First-principles data

According to a collision-limit estimate on ωB97M-V//PBE0-D3(BJ), the gas-phase reaction Ti(OMe)3(OEt) → Ti(OMe)3 + OEt (remark: not checked against measurements; unsure, as CCSD(T) disagrees) has a maximum possible log10 k∞ at 200 °C, k∞ in s⁻¹ of -20.8, a maximum possible log10 k∞ at 300 °C, k∞ in s⁻¹ of -13.5 and a maximum possible log10 k∞ at 400 °C, k∞ in s⁻¹ of -8.4.
At the G0W0@ωB97X-D3(BJ)//ωB97X-D3(BJ) level, gaseous Ir(EtCp)(CO) (name: carbonyl(ethylcyclopentadienyl)iridium) (remark: not checked against measurements; a ground state's spin is unsure) shows an IE of occupied level 1, numbered from the top with degenerate levels merged of 7.0 eV, an IE of occupied level 2, numbered from the top with degenerate levels merged of 7.2 eV, an IE of occupied level 3, numbered from the top with degenerate levels merged of 7.9 eV, an IE of occupied level 4, numbered from the top with degenerate levels merged of 8.2 eV, an IE of occupied level 5, numbered from the top with degenerate levels merged of 8.6 eV and an IE of occupied level 6, numbered from the top with degenerate levels merged of 8.9 eV.
According to optB88-vdW//rev-vdW-DF2, the reaction Rh(CH2CHCHCH2)(Cp)* + O* → Rh(CH2CHCHCH)(Cp)* + OH* on Rh(100) (remark: the same calculation in rev-vdW-DF2 missed its lab check; an adsorbate's ring lies on the surface, and has nearly left its metal) has a reaction barrier referenced to the separately adsorbed reactants of 1.30 eV.
At the optB88-vdW//rev-vdW-DF2 level, CCH₂CHCCCHCHC on Ir(100) (remark: the same calculation in rev-vdW-DF2 missed its lab check) shows a formation energy referenced to gas-phase CH₄ and H₂ of 6.88 eV.
According to ωB97X-D3(BJ), gaseous Cr(C2H4)(CO)4 (name: tetracarbonyl(ethylene)chromium) has an E_ZPE of 2.419 eV.
According to r²SCAN+rVV10, the band of the symmetric C-H stretch of CH3 bonded to In (2 modes per cell) at the reacting site after the step InMe3 → InMe2* + Me* on Ru(0001), with a quarter layer of O in hcp hollows (2×2) (1.0 nm² cell) (remark: the product may have lower forms) has an average bond length for the stretching mode of 1.092 Å and a Cartesian interatomic force constant along the bond of 30.8 eV/Å².
According to r²SCAN, Sn substituting for Ti at the (113) twin boundary in C54 TiSi2 (one solute atom per 0.72 nm², with a the shortest axis and c the longest) (remark: not checked against measurements; the solute relaxes over 1 Å off that site) has a min E_seg vs. substitutional solute in bulk TiSi₂ (E_seg < 0: segregation favored) of -2.07 eV.
At the BEEF-vdW on rev-vdW-DF2 geometries level, an ordered monolayer of the amine C4H11N (R-NH2 → RNH2*, R = butyl) on pristine RuAl(110) (molecular coverage 5.32 nm⁻², 2 per periodic cell) (remark: this kind of calculation missed its lab check; r2SCAN+rVV10's magnetism here may be an artefact; such changes were mostly too negative; its size may be too small, as electrons may leak into the layer) shows a coating-induced work function change of -3.02 eV.
At the RPBE//rev-vdW-DF2 level, the reaction HCN* → CH* + N* on Si-terminated tetragonal WSi2(112) precovered with 12.1 N per nm² (1.24 nm² cell) (remark: the layer has a lower arrangement that the search missed; the barrier may be too high, as the path starts above the reactants' lowest state; the saddle has no imaginary mode on a rigid slab; the surface itself rearranges; counts from the reactant's rearranged layer; the top may be too high, as its layer is in a higher form than the reactant's; may include a further rebuilding of the surface; a lower path, on which other bonds change too, may exist; the barrier may be too low, as DFT didn't follow the whole path) shows a ΔETS relative to the clean surface (gas-phase reference for both) of 0.61 eV.
According to HSE, the Al-Al pair (AlZr–AlZr) in ordered Hf₀.₅Zr₀.₅O₂ (space group Pc) (polar orthorhombic phase, Hf and Zr in alternate (001) planes, charge -1, spin 1/2, about C1 symmetry, nucleus: Hf with 7 O at 2.06 to 2.33 Å, 3.48 Å from the atom with the most spin) (remark: this charge is never the stable one) has a net spin within the atom's Voronoi cell of -0.001 electrons and a d-orbital spin population in the atom's PAW sphere of -0.001 electrons.
According to binary-encounter-Bethe (BEB) theory on G0W0 levels//ωB97X-D3(BJ), gaseous TaCl4I (name: tetrachloroiodotantalum) (remark: not checked against measurements) has a maximum total EI cross section of 23.2 Å² and an electron energy at the ionization cross section maximum of 65 eV.
According to optB88-vdW//rev-vdW-DF2, Ta(CH₃)₂(NH)Cl₂(ads) → Ta(CH₃)(NH)Cl₂(ads) + CH₃(ads) on ε-TaN(10-11) (N termination) (remark: this method puts whole depositions too far uphill) has a reaction energy for separately adsorbed reactants and products of -1.25 eV.
At the ωB97X-D3(BJ) level, the transition state of the gas-phase silylation Ru(Me-amd)2(CO)2 + SiH2Cl2 → Ru(Me-amd)(SiHCl2)(CO)2 + HMe-amd (singlet path; HMe-amd: N,N'-dimethylacetamidine, Me-amd: N,N'-dimethylacetamidinate) shows a length of the developing hydrogen–nitrogen bond of 1.85 Å and a Mayer bond order of the forming H-N bond of 0.03.
According to r²SCAN-D4/SMD//B3LYP-D4, aqueous Si-N scission with H₂F₃⁻ as the etching species (Si(CH₃)(OH)₂-NHSiH₃ cluster for SiCN) (3 additional explicit H₂O, etchant at 1 mol L⁻¹, alternative pathway (associative) rather than the lowest found) (remark: this method missed its lab check; ωB97M-V's Si-N barriers are far below those from measured etch rates) has an effective activation Gibbs energy at 25 °C (maximum rise above the lowest preceding minimum, reactants included) of 51.7 kJ mol⁻¹.
According to ωB97X-D3(BJ), the vapor-phase protolysis NiCl₂ + CH₃C(O)OH -> Ni(CH₃C(O)O)Cl + HCl has a r_Ni–O (new bond in product 1) of 1.98 Å, a Mayer bond order of the first product's new nickel–oxygen bond of 1.08, a q_Ni (Hirshfeld, product 1) of 0.46 e, a d(H–Cl) of the new bond in the second product of 1.28 Å and a Mayer bond order (MBO) of the newly formed H–Cl bond in the second product of 0.99.
At the HSE level, a Si vacancy near the interface of SiO2 on Si0.75Ge0.25(110) strained to Si (2.9 Å into the Si0.75Ge0.25 from interface 1, at a site bonded to 2 Ge + 2 Si) (remark: one site in one model; one charge is only metastable; includes a wider rearrangement of the stack; its rebonding leaves an atom further out short of a bond; not converged with the cell's size; this method missed its lab check) shows a vertical transition level relative to the valence band maximum of Si₀.₇₅Ge₀.₂₅, q = +1 → 0 of 0.20 eV, an energy gained by relaxing the defect in charge state 0 from the geometry of charge state +1 of 0.41 eV and a ΔQ (+1/0) of 4.0 amu^½ Å.
At the HSE level, Zr at the Si site near the interface of orthorhombic Hf₀.₅Zr₀.₅O₂(100) on a-SiO₂ (5.9 Å from interface 1 in a-SiO₂, coordinated by 4 O) (remark: one site in one model; shallow levels aren't counted) shows a stable charge across the gap of orthorhombic Hf0.5Zr0.5O2 of 0.00 e.
According to r²SCAN, a Zn atom (bonded to 5 O; 3.50 Å from the defect) at interstitial H (charge -1; as H on metal; nearest metals Ga at 1.7 Å, Zn at 1.7 Å, Ga at 2.4 Å, In at 2.9 Å and In at 2.9 Å) in amorphous In-Ga-Zn oxide (In:Ga:Zn = 3:2:1) (remark: not checked against measurements; a learned potential made the glass; usually not the lowest form at this charge; without the cell's charged background, about 0.2 eV higher per unit of positive charge; with the core hole its sign may differ) has an initial-state Zn 1s core-level shift (CLS) from the mean Zn binding energy in the defect-free film of 0.03 eV and a Zn 1s binding energy shift in the initial-state approximation, relative to the same atom without the defect of 0.08 eV.
According to r²SCAN+rVV10, a single Si adatom on Si(100)-(2×1), with one Cl on each dimer atom (remark: a lower site may have been missed; relaxed in another spin state, of nearly the same energy) has a nearest-neighbor Si distance at the saddle point of the minimum-barrier hop of 2.39 Å, an adatom z coordinate at the saddle point of the easiest hop, with the clean surface's topmost atom at z = 0 of -1.84 Å, a QTAIM (Bader) charge at the saddle point of the lowest-barrier hop of 0.14 e and an unsigned Hirshfeld spin moment of the adatom in the transition state for the easiest hop of 0.62 μ_B.
According to r²SCAN+rVV10, the band of the rock of NH2 bonded to Si (2 modes per cell) at the reacting site after the step N-H* + Mo(NtBu)2(NMe2)2 → N-Mo(NtBu)2(NMe2)* + HNMe2 on β-Si₃N₄(0001) covered with NH₂ (6.0 nm⁻²) and NH (6.0 nm⁻²) (cell area 1.5 nm²) (remark: such values missed their lab check in r2SCAN+rVV10; the product may have lower forms) has a harmonic freq. (intensity-weighted avg.) of 906 cm^-1.
According to r²SCAN+rVV10 on rev-vdW-DF2 geometries, an ordered monolayer of the phosphonic acid C6H2F5O3P (R-PO(OH)2 → RPO3H* + H*, R = pentafluorophenyl, H* on a surface anion) on pristine AlN(10-10) (molecular coverage 2.59 nm⁻², 2 per periodic cell) (remark: this kind of calculation missed its lab check; such changes were mostly too negative; protons moved, so the layer isn't quite the equation's product) has a work function change upon coating (vacuum level shift, no band bending) of 2.25 eV.
At the rev-vdW-DF2 level, CH3 adsorbed on Al/Sc-terminated Al3Sc(111) precovered with 2.5 (MeCp) per nm² (2.03 nm² cell) (remark: this method missed its lab check on clean surfaces; the surface itself rearranges; may include a further rebuilding of the surface) shows an energy of adsorption (negative = exothermic) of -1.91 eV.
At the r²SCAN with semicore states level, a Zn atom (bonded to 4 O at 1.89 to 2.11 Å) in amorphous indium gallium zinc oxide with an atomic ratio of In:Ga:Zn = 2:1:2 (melt-quench model no. 5, without defects) (remark: such values missed their lab check; a learned potential made the glass) shows a ⁶⁷Zn NQCC (C_Q) of 25.1 MHz.
At the HISS level, Tc at the Si position (TcSi) in low quartz (SiO₂) (total spin moment of 2 μB in the +1 charge state and 1 μB in the 0 charge state) (remark: the spin is unsure) shows a ΔQ (+1/0) of 2.64 amu^½ Å and a largest atomic displacement between the +1 and 0 charge states of 0.30 Å.
At the r²SCAN level, substitutional Mo on the Cu sublattice at the (211) twin boundary of θ-CuAl₂ (solute coverage of 2.71 nm⁻²) (remark: may include another fault beside the boundary) shows a shortest Mo–Al interatomic distance of 2.46 Å, a shortest Mo–Cu interatomic distance of 2.51 Å and a grain boundary expansion relative to the clean boundary, measured along the boundary normal of 0.06 Å.
According to r²SCAN, Al₃Ta (space group I4/mmm) (D0₂₂, shear (110)/[1-10], all other stress components relaxed) has a ΔV/V0 at shear strain γ = 1.4% of 0.0 %, a ΔV/V0 at shear strain γ = 3.5% of 0.0 %, a ΔV/V0 at shear strain γ = 7% of 0.1 %, a ΔV/V0 at shear strain γ = 10.5% of 0.3 % and a ΔV/V0 at shear strain γ = 14% of 0.5 %.
At the HSE06-D3(BJ)//r²SCAN+rVV10 level, the reaction O-H* + HfCp(NMe2)3 → O-Hf(C5H5)(NMe2)2* + HNMe2 (first ligand exchange) on hydroxylated hexagonal La2O3(0001), with 10.0 OH per nm² (1.20 nm² supercell) shows a calculated E_LUMO − E_HOMO of the thin slab before the step (surface states counted) of 4.36 eV, a top of the slab's occupied states referenced to vacuum before the step of -5.23 eV, a position of the initial slab's lowest empty electronic state relative to E_vac of -0.87 eV, a calculated thin-slab band gap including surface states at the transition state of 3.95 eV, a calculated band gap of the thin slab after the reaction step (surface states included, any gas-phase product removed) of 4.31 eV and an ε_HOMO of the product slab relative to the vacuum level after removal of any volatile product of -5.17 eV.
At the optB86b-vdW on r²SCAN geometries level, Ir at the Ni position (IrNi) in NiSi₂ (space group Fm-3m) (chemical-potential range limited by precipitation of the pure elements or by vacancies forming spontaneously, without other compounds as competing phases) (remark: not checked against measurements) shows a heat of solution of bulk iridium at the Ni-rich limit of -0.58 eV and a heat of solution of bulk iridium at the Si-rich limit of -1.57 eV.
According to HISS, Mo at the Ga position (MoGa) in β-Ga₂O₃ (space group C2/m) (6-fold O-coordinated Ga site, mean distance 2.00 Å, total magnetic moment 1 μB for q = +2 and 2 μB for q = +1) (remark: the host also self-traps holes; such values missed their lab check) has a vertical emission energy for radiative capture of a hole by the defect in charge state +1 of 1.29 eV and an E_opt (vertical), hole photoionization to the valence band from charge +2 of 3.52 eV.
At the RPBE//rev-vdW-DF2 level, CH₃CCHC(CH₂)O* → CH₂CCHC(CH₂)O* + H* on the Al-terminated NiAl(100) surface (remark: not checked against measurements) shows a reaction energy for separately adsorbed reactants and products of -0.32 eV.
According to r²SCAN on r²SCAN+rVV10 geometries, an unsupported w-GaN(0001) film (P6_3mc, 6 cation layers) (NH₂⁻/H⁺ adsorbed on the positive/negative polar surface, 1 of each per 2×2 supercell of area 35 Å²) (remark: not checked against measurements; unsure, as the film's gap is nearly or fully closed in r2SCAN+rVV10; without spin, though a triplet is lower in r2SCAN+rVV10; includes the effect of the field from its faces' net charge; it may have no barrier to the lower form; only metastable) has a slab energy in excess of the bulk crystal and free NH₃ at 0 K, divided by the total area of both surfaces of 2.180 J/m², a total energy referenced to the bulk P63mc wurtzite crystal and isolated NH₃ molecules (T = 0 K) of 398.3 meV per cation and a reaction energy relative to the bare film per pair of charges added to the surfaces, with uptake of NH₃ (negative if favorable) of -4.897 eV.
At the HISS level, V_Ga near the Al₂O₃/(110)-oriented In₀.₅Ga₀.₅As interface (1.0 Å deep in In₀.₅Ga₀.₅As, measured from interface 1 (upper (110) face of In₀.₅Ga₀.₅As against Al₂O₃), 3 As + 1 O neighbours) (remark: one site in one model; shallow levels aren't counted; the defect moves or rebonds away from this site; includes a wider rearrangement of the stack) shows a most stable defect charge state with the Fermi energy at the valence-band maximum of In₀.₅Ga₀.₅As of 1 e and a stable defect charge state at EF = EC of In₀.₅Ga₀.₅As of -1 e.